We ran HSE06 on r2SCAN geometries on a Ga atom (bonded to 4 O; 3.91 Å from the defect) at an O vacancy (charge 0; the missing O was bonded to 3 In and 1 Ga; nearest metals In at 1.7 Å, In at 2.2 Å, Ga at 2.2 Å, In at 2.3 Å and Ga at 3.5 Å) in non-crystalline InGaZnO₄ (remark: such values missed their lab check; a learned potential made the glass; it may ionize in a larger cell) and found that its ⁷¹Ga quadrupole coupling constant (C_Q) is 20.2 MHz.